DFT (LDA) gives a thin (110)-oriented layer of PbS (~8 Å thick, outermost Pb replaced by Ge) an ionization energy of 5.53 eV.
HSE06@PBE predicts that a (11-20)-oriented trigonal LiNbO₃ surface (10.3 Å thick) has an ionization energy of 8.13 eV.
optB86b-vdW predicts that a sheet of SnGeSe4 (P2/m) (1 layer) has an ionization energy of 5.86 eV.
hybrid DFT (HSE06) predicts that a (11-20)-oriented ordered Hg₀.₅Zn₀.₅S₀.₅Se₀.₅ surface (P3m1) (4.0 Å thick) has an ionization energy of 6.42 eV.
DFT-PBEsol gives a (100)-oriented tetragonal O₂Zr surface (7.2 Å thick) an ionization energy of 5.91 eV.
PBE+D3(BJ) gives the (010) surface of Al4P3As (Cm) (7.8 Å film) an ionization energy of 5.67 eV.
HSE06@PBE predicts that a nanosheet of ordered W₀.₅Mo₀.₅Te₂ (Pmma) (2 layers thick) has an ionization energy of 4.81 eV.
r²SCAN+D3(BJ) gives a nanosheet of O₆SeTe (C2) (2 layers thick) an ionization energy of 9.55 eV.
DFT-PBEsol predicts that the (110) surface of CdO (F-43m) (9.0 Å film) has an ionization energy of 5.71 eV.
DFT (r2SCAN) gives a (100)-oriented CGeSi₂ surface (Pmn2₁) (12.4 Å thick) an ionization energy of 5.16 eV.
hybrid DFT (HSE06) gives a nanosheet of ordered W₀.₅Mo₀.₅Se₁.₅Te₀.₅ (C2/m) (1 monolayer) (remark: doubtful) an ionization energy of 5.68 eV.
HSE06@PBE predicts that a nanosheet of SSeSn (C2/m) (3 layers thick) has an ionization energy of 6.63 eV.